{"compound": "indium zinc oxide (amorphous, 1 In per 5 Zn)", "system": "O atom (bonded to 4 Zn; 3.33 Å from the defect) at an O vacancy with one H 2.7 Å away (charge -1; as H on metal; the missing O was bonded to 4 Zn; the metals nearest to the vacant site are Zn at 1.6 Å, Zn at 1.7 Å, Zn at 1.7 Å, Zn at 2.8 Å and Zn at 3.1 Å)", "method": "LAK on r²SCAN geometries", "remark": "such values missed their lab check; a learned potential made the glass; metals trap two of the electrons, and in HSE06 such forms are almost never as stable as charge +1", "quadrupole coupling C_Q of ¹⁷O [MHz]": 0.66}
{"compound": "amorphous In-Ga-Zn oxide (In:Ga:Zn = 5:1:6)", "system": "O atom (bonded to 2 In, 1 Ga and 1 Zn; 2.63 Å from the defect) at an O vacancy with one H 2.5 Å away (charge -1; as H on metal; the missing O was bonded to 3 In; the metals nearest to the vacant site are In at 1.9 Å, In at 2.2 Å, In at 2.4 Å, In at 2.5 Å and Ga at 3.6 Å)", "method": "HSE06 on r²SCAN geometries", "remark": "such values missed their lab check; a learned potential made the glass; it may ionize in a larger cell; metals trap two of the electrons, and in HSE06 such forms are almost never as stable as charge +1; includes a lasting rearrangement of the glass", "quadrupole coupling C_Q of ¹⁷O [MHz]": 1.84}
{"compound": "amorphous In-Ga-Zn oxide (In:Ga:Zn = 2:3:1)", "system": "O atom (bonded to 1 In, 1 Ga and 1 Zn; 2.92 Å from the defect) at interstitial H (charge -1; as H on metal; nearest metals Zn at 1.7 Å, Zn at 2.0 Å, In at 2.4 Å, In at 2.8 Å and Ga at 3.6 Å)", "method": "r2SCAN", "remark": "such values missed their lab check; a learned potential made the glass; usually not the lowest form at this charge; includes a lasting rearrangement of the glass", "quadrupole coupling C_Q of ¹⁷O [MHz]": 4.67, "field-gradient asymmetry η": 0.38}
{"compound": "gallium zinc oxide (amorphous, 1 Ga per 5 Zn)", "system": "O atom (bonded to 4 Zn; 3.26 Å from the defect) at interstitial H (charge -1; as a hydroxyl; nearest metals Zn at 2.5 Å, Zn at 2.5 Å, Zn at 2.8 Å, Zn at 2.9 Å and Ga at 3.0 Å)", "method": "r2SCAN", "remark": "such values missed their lab check; a learned potential made the glass; metals trap two of the electrons, and in HSE06 such forms are almost never as stable as charge +1; includes a lasting rearrangement of the glass", "quadrupole coupling C_Q of ¹⁷O [MHz]": 2.29, "field-gradient asymmetry η": 0.79}
{"compound": "amorphous Ga2O3", "system": "O atom (bonded to 4 Ga; 2.48 Å from the defect) at an O vacancy (charge 0; the missing O was bonded to 3 Ga; nearest metals Ga at 1.6 Å, Ga at 1.7 Å, Ga at 1.8 Å, Ga at 3.2 Å and Ga at 3.4 Å)", "method": "LAK on r²SCAN geometries", "remark": "such values missed their lab check; a learned potential made the glass", "quadrupole coupling C_Q of ¹⁷O [MHz]": -1.76}
{"compound": "indium gallium oxide (amorphous, 3 In per 1 Ga)", "system": "O atom (bonded to 2 In and 1 Ga; 3.16 Å from the defect) at interstitial H (charge -1; as H on metal; nearest metals Ga at 1.6 Å, In at 2.4 Å, In at 3.1 Å, In at 3.3 Å and Ga at 3.6 Å)", "method": "LAK on r²SCAN geometries", "remark": "such values missed their lab check; a learned potential made the glass; usually not the lowest form at this charge; includes a lasting rearrangement of the glass", "quadrupole coupling C_Q of ¹⁷O [MHz]": 5.45}
{"compound": "amorphous 1:1:2 indium-gallium-zinc oxide", "system": "O atom (bonded to 2 In and 2 Zn; 3.34 Å from the defect) at an O vacancy (charge +2; the missing O was bonded to 1 In, 1 Ga and 1 Zn; nearest metals In at 2.2 Å, Ga at 2.3 Å, Zn at 2.4 Å, Zn at 3.2 Å and Zn at 3.3 Å)", "method": "HSE06 on r²SCAN geometries", "remark": "such values missed their lab check; a learned potential made the glass", "quadrupole coupling C_Q of ¹⁷O [MHz]": 2.71}
{"compound": "amorphous In-Zn oxide (In:Zn = 2:1)", "system": "O atom (bonded to 1 In and 3 Zn; 3.62 Å from the defect) at an O vacancy (charge 0; the missing O was bonded to 3 In and 1 Zn; nearest metals In at 1.7 Å, In at 2.2 Å, Zn at 2.3 Å, In at 2.7 Å and Zn at 3.4 Å)", "method": "HSE06 on r²SCAN geometries", "remark": "such values missed their lab check; a learned potential made the glass; it may ionize in a larger cell", "quadrupole coupling C_Q of ¹⁷O [MHz]": 1.55}